Calculated properties

crystal & symmetry & method & ΔE$_{f}$ [eV atom⁻¹] \\
\hline
Cs$_{2}$F$_{6}$NaRh & Fm$\bar{3}$m, cubic & PET-MAD-S 1.6 (machine-learned potential) & -2.7 \\